Si34B2C35O in Pmm2 | r²SCAN | bulk modulus B: 224 GPa